Simulation summary

Pt8V3Ti (space group Amm2, #38)
functional: r²SCAN
bulk modulus K: 235 GPa

CaBe2Ge2-type Co2ThP2
functional: r²SCAN
modulus of rigidity: 104 GPa
E: 263 GPa

FeZrF6 (space group Immm)
functional: r2SCAN+U
E_form: -3.47 eV/atom

Zn8Ni5 (space group I-43m, #217)
functional: r²SCAN
bulk modulus K: 148 GPa